{"formula": "tetragonal Co4NiPt3", "sg": "I4/mmm", "xc": "r2SCAN", "total magnetic moment per atom [μB per atom]": 1.25}
{"formula": "tetragonal Ni3BiN", "sg": "P4/nmm", "xc": "r2SCAN+rVV10", "remark": "the magnetic order is undecided", "total magnetic moment per atom [μB per atom]": 0.03}